At the r²SCAN with semicore states level, an O atom (bonded to 1 In, 1 Ga and 1 Zn at 1.86 to 2.11 Å) in low-density a-InGaZnO$_{4}$ (ρ = 5.24 g/cm³) (non-defective cell, melt-quench realization 1) (remark: such values missed their lab check; a learned potential made the glass) shows a C_Q(¹⁷O) of 4.76 MHz.